DFT results

- monoclinic hafnium oxide [P21/c], tungsten–yttrium defect pair (W_{Hf}–Y_{Hf}), charge 0, spin 1/2, about C1 symmetry, nucleus: W with 7 O at 1.92 to 2.22 Å, part of the defect and with the most spin: PBEsol on HSE06 geometries local spin population from Voronoi analysis 0.684 electrons
- 4H-silicon carbide, titanium–carbon defect pair (Ti_{Si}–C_{i}), 4H polytype, charge +1, spin 1/2, on the quasi-cubic site of Si, about Cs symmetry, nucleus: C with 4 Si at 1.87 to 1.89 Å, 3.05 Å from the atom with the most spin, mean of 2 alike: r2SCAN on HSE06 geometries (remark: this charge is never the stable one) local spin population from Voronoi analysis 0.018 electrons